Within r2SCAN, orthorhombic Sr2Pd3As3 (Immm) is found to have a modulus of elasticity in shear of 37.2 GPa, a Young modulus of 97.3 GPa, a Poisson ratio (ν) of 0.31, a mass density of 7.06 g cm⁻³, a hydrostatic bulk modulus of 82.6 GPa and an elastic anisotropy (universal index) of 0.15.